Computed values

According to r2SCAN on r2SCAN+rVV10 geometries, reacted SiHMe3 (split into C2H7Si (on N) and CH3 (on Ga)) on bare GaN(10-10) surface (coverage 1.01 per nm²) (remark: other products may be lower) has a ΔE_vac relative to the adsorbate-free surface of -0.57 eV.
According to optB88-vdW on rev-vdW-DF2 geometries, an ordered monolayer of the phosphonic acid C4H11O3P (R-PO(OH)2 → RPO3* + H2, R = butyl) on clean Ag(111) (3.47 molecules per nm², 1 per cell) (remark: this kind of calculation missed its lab check; such changes were mostly too negative; noisy by about 0.05 eV) has a work function change upon coating of 0.09 eV.